DFT results

MgMnIr2 in R-3m was studied in PBEsol, where its density of states within about 0.4 eV of the Fermi energy equals 0.598 states/eV per atom and its largest atomic spin magnetic moment equals 3.153 μ_B.
W<sub>2</sub>TiMoTe<sub>8</sub> in No. 25 was studied in LDA, where its density of states within about 0.4 eV of the Fermi energy equals 0.465 states/eV per atom.